Simulation summary

HISS predicts that a (001)-cut slab of yttrium silver sulfide YAgS2 (film thickness ~12 Å, plane indexed on the ordered lattice, O replacing the outermost S atoms) has a computed electronic band gap of 2.14 eV. HSE06 hybrid DFT gives the (100) facet of okayamalite (Ca2B2SiO7) (t_film = 10.6 Å) a computed electronic band gap of 6.07 eV.